Computed values

Formula & Space group & Case & Theory & Result \\
\hline
IrB & Pnma & (011) slab, slab: large & r2SCAN & *H$_2$O adsorption energy ΔE from r2SCAN -0.66 eV; *NH$_3$ adsorption energy ΔE from r2SCAN -1.25 eV; adsorption energy of H$_2$O relative to that of NH$_3$ at the r²SCAN level 0.59 eV \\
Cu$_6$PtO$_8$ & Immm & (011) slab, slab: large & r2SCAN & *H$_2$O adsorption energy ΔE from r2SCAN -1.25 eV; *NH$_3$ adsorption energy ΔE from r2SCAN -1.82 eV; adsorption energy of H$_2$O relative to that of NH$_3$ at the r²SCAN level 0.57 eV \\
Rh2Ir2Cu & P-3m1 & (0001) surface, slab: large & r2SCAN & *H$_2$O adsorption energy ΔE from r2SCAN -0.48 eV \\
Mo$_3$CoPt$_2$ & Pmma & (001) slab, slab: large & r2SCAN & *H$_2$O adsorption energy ΔE from r2SCAN -0.59 eV; *NH$_3$ adsorption energy ΔE from r2SCAN -1.09 eV; adsorption energy of H$_2$O relative to that of NH$_3$ at the r²SCAN level 0.50 eV \\
Mo2RePt3 & Pmma & (001) surface, slab: large & r2SCAN & *H$_2$O adsorption energy ΔE from r2SCAN -0.41 eV; *NH$_3$ adsorption energy ΔE from r2SCAN -0.88 eV; adsorption energy of H$_2$O relative to that of NH$_3$ at the r²SCAN level 0.47 eV \\
RuIr$_2$B$_2$ & P6$_3$/mmc & (0001) slab, slab: large & r2SCAN & *H$_2$O adsorption energy ΔE from r2SCAN -0.79 eV; *NH$_3$ adsorption energy ΔE from r2SCAN -1.44 eV \\
Cu$_{15}$Sb$_4$BTe$_{20}$ & I$\bar{4}$ & slab: large & r2SCAN & *H$_2$O adsorption energy ΔE from r2SCAN -0.36 eV; *NH$_3$ adsorption energy ΔE from r2SCAN -1.31 eV; adsorption energy of H$_2$O relative to that of NH$_3$ at the r²SCAN level 0.96 eV \\
Ni3Pt11 & P2/m & (001) surface, slab: large & r2SCAN & *H$_2$O adsorption energy ΔE from r2SCAN -0.57 eV; *NH$_3$ adsorption energy ΔE from r2SCAN -1.19 eV; adsorption energy of H$_2$O relative to that of NH$_3$ at the r²SCAN level 0.62 eV \\
CaCu$_4$Au$_3$O$_{12}$ & Im$\bar{3}$ & (110) slab, slab: large & r2SCAN & *H$_2$O adsorption energy ΔE from r2SCAN -0.90 eV; *NH$_3$ adsorption energy ΔE from r2SCAN -1.93 eV; adsorption energy of H$_2$O relative to that of NH$_3$ at the r²SCAN level 1.04 eV \\
Ni$_7$Pt & Fm$\bar{3}$m & (111) slab & r2SCAN & *H$_2$O adsorption energy ΔE from r2SCAN -0.49 eV; *NH$_3$ adsorption energy ΔE from r2SCAN -0.95 eV; adsorption energy of H$_2$O relative to that of NH$_3$ at the r²SCAN level 0.46 eV \\
RuIr & P-6m2 & (0001) surface, slab: large & r2SCAN & *H$_2$O adsorption energy ΔE from r2SCAN -0.61 eV; *NH$_3$ adsorption energy ΔE from r2SCAN -1.14 eV; adsorption energy of H$_2$O relative to that of NH$_3$ at the r²SCAN level 0.54 eV \\
Ni3Pt7B & Amm2 & (001) surface & r2SCAN & *H$_2$O adsorption energy ΔE from r2SCAN -0.43 eV \\